Computed values

ordered TaMn2Ge0.5Si0.5 (P4/mmm, tetragonal) / PBEsol (remark: doubtful) / spin polarisation near the Fermi level: -22.84 %
MoNi7 (Fm-3m), -4.5% biaxial strain in the (001) plane, other dimensions held / PBEsol / spin polarisation near the Fermi level: -3.10 % / largest spin moment on one atom: 0.069 μB / energy relative to the unstrained cell: 83.58 meV/atom / mean in-plane stress, positive in tension: -30.12 GPa
cubic Mn7O12Sr, -3% biaxial strain in the (001) plane / PBEsol / spin polarisation near the Fermi level: -18.73 % / largest spin moment on one atom: 3.748 μB / energy relative to the unstrained cell: 19.83 meV/atom / mean in-plane stress, positive in tension: -10.30 GPa
Ba2CoB2O6 (R-3m), +1.2% biaxial strain in the (0001) plane / optB88-vdW / spin polarisation near the Fermi level: -99.90 % / largest spin moment on one atom: 2.593 μB
Sn3U (Pm-3m, cubic) / rVV10 (remark: not the ground state; doubtful) / spin polarisation near the Fermi level: 48.38 % / largest spin moment on one atom: 2.051 μB
VPt3Se6Te2 (P3m1), +1% uniaxial strain along [11-20] / LDA / spin polarisation near the Fermi level: 47.40 % / largest spin moment on one atom: 1.538 μB
NbMoTi2O8 (C222), -4.5% biaxial strain in the (001) plane / PBEsol / spin polarisation near the Fermi level: 10.36 % / largest spin moment on one atom: 1.233 μB
UPdSb (P63/mmc) / LDA / spin polarisation near the Fermi level: 30.15 % / largest spin moment on one atom: 1.816 μB
NiPt5Zn4 (P4/mmm, tetragonal) / AM05 (remark: doubtful) / spin polarisation near the Fermi level: -38.58 %
CsF6Rb2Ru (Fm-3m, cubic) / PBEsol / spin polarisation near the Fermi level: -99.98 % / largest spin moment on one atom: 0.820 μB
MoSn3Te8 (P3m1) / mTASK / spin polarisation near the Fermi level: 20.21 %
CsF6Ir (R-3m, rhombohedral), -0.75% uniaxial strain along [0001] / PBEsol / spin polarisation near the Fermi level: -100 % / largest spin moment on one atom: 1.233 μB / energy relative to the unstrained cell: 0.279 meV/atom / uniaxial stress, positive in tension: -0.218 GPa
AgO8P2Rh (C2/m, monoclinic), +2% biaxial strain in the (001) plane / r2SCAN / spin polarisation near the Fermi level: -21.64 % / largest spin moment on one atom: 0.439 μB / mean in-plane stress, positive in tension: 3.516 GPa
Bi2CeNi2Sc (P-4m2, tetragonal), on the lattice of LaCeNi2Bi2 / PBEsol / spin polarisation near the Fermi level: 82.73 % / largest spin moment on one atom: 0.756 μB
CoFe5Zn2 (Pbam, orthorhombic) / r2SCAN (remark: doubtful: two programs disagree under PBEsol) / spin polarisation near the Fermi level: -58.49 %
AuMn4Sn5 (P4/mmm, tetragonal) / PBEsol / spin polarisation near the Fermi level: -29.73 % / largest spin moment on one atom: 2.815 μB